First-principles data

Calculations on a Ga atom (bonded to 4 O at 1.81 to 1.89 Å) (the lower in coupling of 2 such) in Ga-Zn-O in the amorphous phase (Ga:Zn at. ratio 1:2) (defect-free, quenched sample 4) with LAK on r²SCAN geometries (remark: such values missed their lab check; a learned potential made the glass) yield a quadrupole interaction constant C_Q of the ⁷¹Ga nucleus of -12.1 MHz. Calculations on a Ga atom (bonded to 5 O; 2.57 Å from the defect) at interstitial H (charge -1; as a hydroxyl; nearest metals Ga at 2.6 Å, Ga at 2.6 Å, Ga at 2.8 Å, Ga at 2.8 Å and In at 3.0 Å) in In-Ga-O in the amorphous phase (In:Ga at. ratio 1:5) with DFT (r2SCAN) (remark: such values missed their lab check; a learned potential made the glass; the structure isn't a minimum in HSE06; metals trap two of the electrons, and in HSE06 such forms are almost never as stable as charge +1; includes a lasting rearrangement of the glass) yield a quadrupole interaction constant C_Q of the ⁷¹Ga nucleus of 16.0 MHz and a η$_Q$ of 0.28. With DFT (r2SCAN), we obtain for a Ga atom (bonded to 5 O; 3.95 Å from the defect) at interstitial H (charge -1; as a hydroxyl; nearest metals Ga at 2.4 Å, Ga at 2.5 Å, Ga at 2.7 Å, Ga at 3.3 Å and Ga at 3.3 Å) in amorphous-phase Ga$_2$O$_3$ (remark: such values missed their lab check; a learned potential made the glass; metals trap two of the electrons; includes a lasting rearrangement of the glass) a quadrupole interaction constant C_Q of the ⁷¹Ga nucleus of -15.8 MHz and a η$_Q$ of 0.42. With LAK on r²SCAN geometries, we obtain for a Ga atom (neighbours O at 1.80, 1.80, 1.87 and 1.88 Å; nearest metal Zn at 2.73 Å; 3.31 Å from the defect) at interstitial H (charge +1; as a hydroxyl; nearest metals Zn at 2.4 Å, Zn at 2.4 Å, Zn at 2.6 Å, Ga at 2.7 Å and Zn at 2.7 Å) in amorphous Ga-Zn oxide (Ga:Zn = 1:1) (remark: such values missed their lab check; a learned potential made the glass; includes a lasting rearrangement of the glass) a quadrupole interaction constant C_Q of the ⁷¹Ga nucleus of -20.4 MHz and a η$_Q$ of 0.22. Calculations on a Ga atom (bonded to 4 O at 1.85 to 1.90 Å) in amorphous In-Ga-Zn-O (In:Ga:Zn = 1:4:1) (defect-free, quenched sample 5) with LAK on r²SCAN geometries (remark: such values missed their lab check; a learned potential made the glass; the sign means little, as η is near 1) yield a quadrupole interaction constant C_Q of the ⁷¹Ga nucleus of 13.1 MHz. With r²SCAN with semicore states, we obtain for a Ga atom (bonded to 5 O at 1.83 to 1.99 Å) in In-Ga-O in the amorphous phase (In:Ga at. ratio 1:2) (defect-free, quenched sample 6) (remark: such values missed their lab check; a learned potential made the glass; the sign means little, as η is near 1) a quadrupole interaction constant C_Q of the ⁷¹Ga nucleus of 15.6 MHz. With LAK on r²SCAN geometries, we obtain for a Ga atom (bonded to 4 O at 1.81 to 1.91 Å) in amorphous In-Ga oxide (In:Ga = 3:1) (defect-free, quenched sample 6) (remark: such values missed their lab check; a learned potential made the glass) a quadrupole interaction constant C_Q of the ⁷¹Ga nucleus of -24.5 MHz. Calculations on a Ga atom (bonded to 4 O; 3.05 Å from the defect) at an O vacancy (charge +2; the missing O was bonded to 1 In and 2 Ga; nearest metals Ga at 2.0 Å, In at 2.4 Å, Ga at 3.0 Å, Ga at 3.1 Å and Ga at 3.2 Å) in amorphous In-Ga-Zn-O (In:Ga:Zn = 1:2:1) with DFT (r2SCAN) (remark: such values missed their lab check; a learned potential made the glass) yield a quadrupole interaction constant C_Q of the ⁷¹Ga nucleus of 20.6 MHz and a η$_Q$ of 0.67. Calculations on a Ga atom (neighbours O at 1.80, 1.88 and 2.01 Å; H at 1.57 Å; nearest metal In at 3.18 Å; 1.57 Å from the defect) at an O vacancy holding one H (charge -1; as H on metal; the missing O was bonded to 1 In, 1 Ga and 2 Zn; nearest metals Ga at 1.8 Å, Zn at 2.1 Å, In at 2.4 Å, Zn at 2.7 Å and Ga at 3.2 Å) in amorphous In-Ga-Zn-O (In:Ga:Zn = 3:2:1) with LAK on r²SCAN geometries (remark: such values missed their lab check; a learned potential made the glass; it may ionize in a larger cell; metals trap two of the electrons, and in HSE06 such forms are almost never as stable as charge +1; the sign means little, as η is near 1) yield a quadrupole interaction constant C_Q of the ⁷¹Ga nucleus of -26.5 MHz and a η$_Q$ of 0.94. With DFT (r2SCAN), we obtain for a Ga atom (bonded to 4 O; 3.00 Å from the defect) at an O vacancy holding two H (charge 0; as two H on metals; the missing O was bonded to 2 Ga and 1 Zn; nearest metals Ga at 1.7 Å, Ga at 1.9 Å, Zn at 2.0 Å, Ga at 3.0 Å and Ga at 3.2 Å) in amorphous Ga-Zn oxide (Ga:Zn = 5:1) (remark: such values missed their lab check; a learned potential made the glass) a quadrupole interaction constant C_Q of the ⁷¹Ga nucleus of 14.1 MHz and a η$_Q$ of 0.87. Calculations on a Ga atom (bonded to 4 O; 3.65 Å from the defect) at interstitial H (charge -1; as H on metal; nearest metals Ga at 1.7 Å, In at 1.8 Å, Zn at 3.0 Å, In at 3.0 Å and Zn at 3.1 Å) in amorphous In-Ga-Zn-O (In:Ga:Zn = 2:1:2) with HSE06 on r²SCAN geometries (remark: such values missed their lab check; a learned potential made the glass; usually not the lowest form at this charge; includes a lasting rearrangement of the glass) yield a quadrupole interaction constant C_Q of the ⁷¹Ga nucleus of -4.9 MHz. With LAK on r²SCAN geometries, we obtain for a Ga atom (bonded to 4 O; 3.97 Å from the defect) at interstitial H (charge -1; as H on metal; nearest metals Zn at 1.7 Å, Zn at 1.8 Å, Zn at 2.8 Å, Zn at 3.3 Å and Zn at 3.4 Å) in Ga-Zn-O in the amorphous phase (Ga:Zn at. ratio 1:5) (remark: such values missed their lab check; a learned potential made the glass; usually not the lowest form at this charge) a quadrupole interaction constant C_Q of the ⁷¹Ga nucleus of 13.0 MHz.